Calculated properties

## WMoTe2S2, 2D slab
Stillinger-Weber (force field) results
mixing energy relative to isostructural WMoS4 and WMoTe4 sheets: 67.58 meV per atom